{"compound": "Cu₃RuO₄", "space_group": "C2/m", "method": "r2SCANh", "remark": "the magnetic order is undecided", "net magnetic moment [μB/atom]": 0.00}